compound, space group, case, functional, remark, result
AlAs, -, "O(As)–V(Al) center, charge -2, atom: As with 3 Al at 2.40 to 2.41 Å, 2.2 Å from the defect", r²SCAN ΔSCF, such values missed their lab check; one k-point can split like atoms by about 0.3 eV, "As 3d core-level binding energy shift from the defect-free crystal -1.49 eV; As 3d BE shift due to initial-state effects, relative to the perfect lattice -1.43 eV; final-state contribution to the As 3d core-level shift relative to the perfect crystal -0.06 eV"
θ-Al2O3, "C2/m, No. 12", "Mg(Al)–N(O) center, ground-state configuration in each charge state", DD-r²SCAN, not checked against measurements, "ΔV_rel (q = +1, E_F = E_V) 8.1 Å^3; charge-state +1 relaxation volume, Fermi level pinned to the conduction band edge 15.4 Å^3"
bare Cu(100) surface, -, "O atom (bonded to H and C, and to Cu of the surface; donating an H bond to O) of intact adsorbed acetylacetone (enol), θ = 0.99 nm⁻²", PBEsol ΔSCF on r²SCAN+rVV10 geometries, not checked against measurements, "core-level O 1s binding-energy shift (relative to O bonded to H and C in gaseous Hacac, after adding the adsorbate-free surface's work function) -1.82 eV"
amorphous form of In2O3, -, "In atom (bonded to 5 O; to 6 O without the defect; 2.72 Å from the defect) at an O vacancy (charge +2; the missing O was bonded to 4 In; nearest metals In at 2.3 Å, In at 2.5 Å, In at 2.5 Å, In at 2.7 Å and In at 3.7 Å)", HSE06 on r²SCAN geometries, "such values missed their lab check, which had only other elements; a learned potential made the glass; the sign means little, as η is near 1", C_Q (e²qQ/h) of ¹¹⁵In -263 MHz
the reaction AlFI2* → AlI2* + F* on Al-terminated NiAl(100), -, -, harmonic transition-state theory on RPBE//rev-vdW-DF2, an adsorbate has partly split, base-10 logarithm of the per-site reverse rate constant in s⁻¹ at 300 °C and unit coverages 8.9
pristine wurtzite ZnO(10-10), -, "reaction ZrCp(NMe2)3 → Zr(C5H5)(NMe2)2* + NMe2* (dissociative adsorption), periodic surface cell, 1.34 nm²", r²SCAN+rVV10, this method missed its lab check on barriers; a higher saddle may lie on the way; a lower path may exist; crowded by its periodic images; the saddle covers only a later part of the step, activation barrier relative to the adsorbed state 0.71 eV; ΔE_TS with reactants at infinite separation as reference -2.44 eV
monoclinic (P21/c) HfO2 with Sr on 6.25% of the cation sites and compensating vacancies on 3.12% of the O sites, -, "clamped to the polar phase's (001) plane at +2% biaxial strain, in its own lowest orientation, one quasi-random Hf30Sr2O62 cell", HSE06 on r²SCAN+rVV10 geometries, not checked against measurements, "highest occupied level relative to that of the polar Pca2_1 film, aligned at the anions 0.12 eV; conduction-band-minimum shift from the polar Pca21 film's value, anion-aligned 0.07 eV"
"Si–H bond of SiH2(GeH3)–H, a SiGe cluster model, cleaved by F⁻ with NH4⁺ in water", -, "microsolvated by 3 additional H2O, c(preassociated etchant) = 1 mol/L, associative path", PBE0-D3(BJ)/SMD//B3LYP-D4, this method missed its lab check, "Gibbs free energy of association of the separated reactants into the reactant complex at 25 °C 30.7 kJ/mol; relative Gibbs energy of TS1 (Si-F formation, 25 °C, separated reactants taken as zero) 67.2 kJ/mol; Gibbs free energy of the intermediate (adduct) relative to the separated reactants at 25 °C 47.3 kJ/mol; free energy of the second transition state (Si–H bond breaking and hydrogen transfer) with respect to the isolated reactants at 25 °C 89.6 kJ/mol; ΔG(separated reactants → product complex) at 25 °C -8.9 kJ/mol"
bare Rh(111) surface, -, "surface Rh atom (bonded to 9 Rh, and to 2 C of the adsorbate; 0.2 Å above the adsorbate-free surface's top heavy atom; one of 2 alike) beside intact adsorbed Ru(EtCp)2, θ = 1.01 nm⁻²", r²SCAN ΔSCF on r²SCAN+rVV10 geometries, "its lab check passed, but had no case like this; partly dissociated, with a bond stretched by over 18%", Rh 3d5/2 core-level binding energy relative to E_F (calibrated against one experimental peak) 307.19 eV; XPS chemical shift of Rh 3d5/2 from the substrate component -0.03 eV; initial-state component of the Rh 3d5/2 binding energy shift with respect to the substrate line -0.29 eV; Rh 3d5/2 final-state shift vs. the substrate line 0.26 eV
pristine Ru(0001) surface, -, "reaction CCTBA → CO* + C11H10Co2O5* (dissociative adsorption), periodic surface cell, 1.01 nm²", rev-vdW-DF2//r²SCAN+rVV10, not checked against measurements, "E_ads before reaction (negative = bound) -0.57 eV; ΔE_rxn from the separated reactants to the product -3.21 eV; reaction energy for the lowest-energy site found, from separated reactants to product -5.74 eV"
bare AlN(10-10), -, "C atom (bonded to H and 2 C, and to N of the surface) of intact adsorbed Ru(EtCp)2, coverage 0.59 per nm²", PBEsol ΔSCF on r²SCAN+rVV10 geometries, "not checked against measurements; partly dissociated, with a bond stretched by over 18%", "core-level C 1s binding-energy shift (relative to C bonded to H, 2 C and Ru in gaseous Ru(EtCp)2, 1.43, 1.43 and 2.18 Å from its heavy neighbours) 0.79 eV"
amorphous phase of In-Ga-Zn-O with 2:1:1 cation stoichiometry, -, "In atom (bonded to 6 O; 2.63 Å from the defect) at interstitial H (charge +1; as a hydroxyl; nearest metals Ga at 2.3 Å, In at 2.6 Å, In at 2.8 Å, Ga at 3.1 Å and In at 3.2 Å)", HSE06 on r²SCAN geometries, "such values missed their lab check, which had only other elements; a learned potential made the glass; includes a lasting rearrangement of the glass", C_Q (e²qQ/h) of ¹¹⁵In 127 MHz